Calculated properties

[DFT (r2SCAN)] Sc12TiIn3 (P4/mmm, No. 123), neutral interstitial oxygen atom, 32-atom cell, from the pure elements: energy of formation = -6.68 eV
[r2SCAN+D4] CaCuZnAl (R3m, No. 160), neutral calcium-on-aluminum antisite, 32-atom cell: electronic DOS in a window of about ±0.4 eV centered on the Fermi energy = 0.403 states/eV per atom